Calculated properties

a learned potential, quasi-harmonic to first order, on a structure that the potential relaxed and DFT didn't run on orthorhombic SnZr3 (Cmcm) finished: axial thermal expansivity (1/c)(dc/dT) at room temperature from an ML potential = 7.2 10⁻⁶/K
a learned potential, quasi-harmonic to first order, on a structure that the potential relaxed and DFT didn't run on filled skutterudite Os4LaP12 (Im-3) finished: axial thermal expansivity (1/c)(dc/dT) at room temperature from an ML potential = 5.6 10⁻⁶/K